Calculated properties

Within r2SCAN+rVV10, the reaction [CO2]H* + RuO4 → [CO2]ORuO2(OH)* at a full inhibitor layer of HCOOH (bound by HCOOH + OH* → CHO2* + H2O; 4.1 per nm²) on non-crystalline SiO2 with 4.1 surface OH groups per square nanometer (slab cell with a surface area of 1.45 nm²) (remark: an unconfirmed saddle; one patch of a glass that a learned potential made; the slab has a lower form) is found to have a reacting H-O distance at the transition state of 1.27 Å, a reacting C-O distance at the transition state of 2.06 Å and a reacting C-H distance at the transition state of 1.29 Å. Within r2SCAN+rVV10, the reaction O-H* + Hf(OtBu)4 → O-Hf(OtBu)3* + tBuOH (Hf(OtBu)4 = tetrakis(tert-butoxo)hafnium) at a full inhibitor layer of aniline (bound by aniline + OH* → C6H6N* + H2O; 4.2 per nm²), less one molecule per cell, on non-crystalline HfO2 with 6.7 surface OH groups per square nanometer (slab cell with a surface area of 1.19 nm²) (remark: a surface atom is drawn up, over an unknown barrier; an unconfirmed saddle; one patch of a glass that a learned potential made) is found to have a reacting H-O distance at the transition state (shorter of two) of 1.19 Å, a reacting H-O distance at the transition state (longer of two) of 1.23 Å, a reacting Hf-O distance at the transition state (shorter of two) of 2.13 Å and a reacting Hf-O distance at the transition state (longer of two) of 2.37 Å.